DFT results

| Formula | System | Theory | Remark | Result |
|---|---|---|---|---|
| Si(100)-(2×1), with one H on each dimer atom, after adding 5.1 HF per nm² | one impact of a neutral 25 eV Ar atom, incident along the normal, aimed at a point 0.1 Å from the highest Si atom, on a line that passes 1.17 Å from H 1.0 Å above the top and 1.29 Å from H 0.5 Å above the top, slab at 0 K, depths below the host's highest atom, negative above it | r²SCAN molecular dynamics | one trajectory, not a mean | distance from the projectile to its nearest atom (at 60.7 fs) 3.08 Å; distance from the projectile to its nearest atom (at 100.8 fs) 2.82 Å; distance from the projectile to its nearest atom (at 181.4 fs) 2.64 Å; distance from the projectile to its nearest atom (at 262.3 fs) 2.59 Å; distance from the projectile to its nearest atom (at 302.6 fs) 2.72 Å; distance from the projectile to its nearest atom (at 384 fs) 3.29 Å |
| clean (100) surface of TiN | one impact of a neutral 35 eV Ar atom, impinging along the normal, 0.1 Å from the highest Ti atom, its line 0.10 Å from an Ti 0.2 Å down and 0.10 Å from an N 2.2 Å down, 0 K slab, depth counted downward from the host's highest atom, negative above it | r²SCAN molecular dynamics | one trajectory, not a mean | distance from the projectile to its nearest atom (at 1 fs) 4.25 Å; distance from the projectile to its nearest atom (at 6 fs) 3.60 Å; distance from the projectile to its nearest atom (at 11 fs) 2.95 Å; distance from the projectile to its nearest atom (at 16 fs) 2.30 Å; distance from the projectile to its nearest atom (at 21.2 fs) 1.67 Å; distance from the projectile to its nearest atom (at 25.1 fs) 1.43 Å |
| fluorinated monoclinic HfO2(-111), with 18.3 F per nm², after adding 6.1 HF per nm² | one impact of a neutral 50 eV Ar atom, incident at 90° to the surface plane, undeflected path 1.12 Å from H and 0.58 Å from O, respectively 2.2 and 2.9 Å beneath the highest host atom, depth positive below that atom, target temperature 0 K | r²SCAN molecular dynamics | one trajectory, not a mean | distance from the projectile to its nearest atom (at 26 fs) 2.08 Å; distance from the projectile to its nearest atom (at 30.2 fs) 1.61 Å; distance from the projectile to its nearest atom (at 44.6 fs) 1.75 Å; distance from the projectile to its nearest atom (at 51.6 fs) 2.01 Å; distance from the projectile to its nearest atom (at 109.9 fs) 2.34 Å; distance from the projectile to its nearest atom (at 220.5 fs) 2.46 Å |